First-principles data

harmonic transition-state theory on rev-vdW-DF2 predicts that Al(CH₃)₂Cl* → Al(CH₃)Cl* + CH₃* on Mo(321) (remark: this method missed its lab check on barriers; a lower path, on which other bonds change too, may exist; it probably has a faster way to split; further bonds break past the saddle) has a log10 of the forward rate constant in s⁻¹ (200 °C) of 9.8, a log10 of the forward rate constant in s⁻¹ (300 °C) of 10.3, a log10 of the forward rate constant in s⁻¹ (400 °C) of 10.7, a log10 of the backward rate constant in s⁻¹ (300 °C, per site at unit coverages) of 4.8 and a log10 of the reaction probability per collision from the gas (300 °C) of 0.0.
harmonic transition-state theory on r2SCAN+rVV10//rev-vdW-DF2 predicts that the reaction BBB* → B2* + B* on Ru(10-15) (remark: the same calculation in rev-vdW-DF2 missed its lab check on barriers) has a log10 of the forward rate constant in s⁻¹ (200 °C) of 6.4, a log10 of the forward rate constant in s⁻¹ (300 °C) of 7.5, a log10 of the forward rate constant in s⁻¹ (400 °C) of 8.3 and a log10 of the backward rate constant in s⁻¹ (300 °C, per site at unit coverages) of 7.5.
harmonic transition-state theory on RPBE//rev-vdW-DF2 predicts that the reaction CH2CH2I* → C2H4* + I* on Ir(111) has a log10 of the forward rate constant in s⁻¹ (200 °C) of 12.3, a log10 of the forward rate constant in s⁻¹ (300 °C) of 12.5, a log10 of the forward rate constant in s⁻¹ (400 °C) of 12.7 and a log10 of the backward rate constant in s⁻¹ (300 °C, per site at unit coverages) of 0.9.
harmonic transition-state theory on r2SCAN+rVV10//rev-vdW-DF2 predicts that *CF₃ → *CF₂ + *F over Rh(211) (remark: the same calculation in rev-vdW-DF2 missed its lab check on barriers; the slab's lower magnetic state isn't used) has a log10 of the forward rate constant in s⁻¹ (200 °C) of 10.3, a log10 of the forward rate constant in s⁻¹ (300 °C) of 10.8, a log10 of the forward rate constant in s⁻¹ (400 °C) of 11.1 and a log10 of the backward rate constant in s⁻¹ (300 °C, per site at unit coverages) of 2.9.
harmonic transition-state theory on optB88-vdW//rev-vdW-DF2 predicts that the reaction SiClCH3* → SiCH3* + Cl* on Si-terminated IrSi(011) (axes b < a < c) (remark: the same calculation in rev-vdW-DF2 missed its lab check on barriers) has a log10 of the forward rate constant in s⁻¹ (200 °C) of 9.8, a log10 of the forward rate constant in s⁻¹ (300 °C) of 10.4, a log10 of the forward rate constant in s⁻¹ (400 °C) of 10.8 and a log10 of the backward rate constant in s⁻¹ (300 °C, per site at unit coverages) of 10.2.
harmonic transition-state theory on r2SCAN+rVV10//rev-vdW-DF2 gives dissociation of surface-bound cyclo[CH₂CH₂CH₂CHCH] into cyclo[CH₂CH₂CHCHCH]* and H* on CoSi₂(111) terminated by Si (remark: the same calculation in rev-vdW-DF2 missed its lab check on barriers) a log10 of the forward rate constant in s⁻¹ (200 °C) of 5.7, a log10 of the forward rate constant in s⁻¹ (300 °C) of 7.1, a log10 of the forward rate constant in s⁻¹ (400 °C) of 8.1, a log10 of the backward rate constant in s⁻¹ (300 °C, per site at unit coverages) of 5.5 and a log10 of the reaction probability per collision from the gas (300 °C) of -2.1.